Calculated properties

MgCd₄Te₅ (magnesium cadmium telluride) (R3m, #160), under uniaxial strain of +1.5% in the [11̄00] direction by HSE -> calculated energy band gap 1.66 eV
V₂S₃ (vanadium sulfide) (R3̄c, #167), under 4 GPa pressure by GAM -> calculated energy band gap 0.00 eV